Computed values

At the GGA-PBEsol level, Si substituting for Mo at the asymmetric 60° grain boundary (-9 3 4)/(-5 -1 20) in C11b MoSi2 (areal antisite concentration of 1.66 nm⁻², lowest-energy geometry obtained) (remark: not checked against measurements) shows a mean segregation energy E_seg per antisite atom referenced to a substitutional site in bulk MoSi2 (negative = favorable) of -4.50 eV.